TmTbK2Te4 (No. 10) by r2SCAN+rVV10 (remark: 4f levels left out) -> E_above_hull 1 meV/atom, mass per unit volume 5.51 g cm⁻³, SOC-corrected formation energy -1.631 eV/atom
Ir2CaAs2 (No. 154) by r2SCAN meta-GGA -> calculated smallest valence-to-conduction band separation at the same k-point 0.44 eV, calculated energy gap including spin-orbit interaction 0.30 eV
Os2As3P (No. 6) by r2SCAN meta-GGA -> phosphorus 3p occupation number per atom 3.3, occupied P 3p band centre relative to the VBM -3.91 eV
C20H18I4N4O2 (No. 2) by r2SCAN+rVV10 -> second-order elastic constant C24 0.3 GPa, second-order elastic constant C25 1.9 GPa, second-order elastic constant C26 1.3 GPa, second-order elastic constant C34 6.1 GPa, second-order elastic constant C35 4.8 GPa, second-order elastic constant C36 0.8 GPa
Ti2Sr2O5 (No. 9) by HSE06 hybrid DFT -> calculated band gap 1.3 eV
Ni6SiTe2 (No. 107) by r2SCAN meta-GGA -> Ni–Ni nearest-neighbor distance 2.41 Å, NN Ni–Si separation 2.41 Å, NN Ni–Te separation 2.49 Å
Al5Sr5Si (No. 187) by r2SCAN meta-GGA -> aluminum 3p occupation number per atom 2.6, occupied Al 3p band center relative to the Fermi level -2.29 eV, silicon 3p occupation number per atom 4.1, occupied Si 3p band center relative to the Fermi level -1.11 eV
β-sodium titanium pyrophosphate by r2SCAN+U -> NN P–O separation 1.50 Å, NN Ti–O separation 1.93 Å, NN Na–O separation 2.41 Å
La4C2Se (No. 166) by r2SCAN+rVV10 -> lanthanum 5d occupation number per atom 2.0, lanthanum 4f occupation number per atom 0.2, occupied La 4f band center relative to the Fermi level -1.84 eV, carbon 2p occupation number per atom 3.2, occupied C 2p band center relative to the Fermi level -1.57 eV, selenium 4p occupation number per atom 4.5
KTl3F6 (P21/c) by r2SCAN meta-GGA -> fluorine 2p occupation number per atom 5.6, occupied F 2p band centre relative to the VBM -2.31 eV
FeLa3Br3 (No. 11) by r2SCAN+rVV10 -> V/N 32 Å³ per atom
Cd2Eu5Sb5O (No. 63) by r2SCAN+rVV10 -> NN Eu–O separation 2.29 Å, NN Cd–Sb separation 2.81 Å, Sb–Sb nearest-neighbor distance 2.86 Å, NN Eu–Sb separation 3.19 Å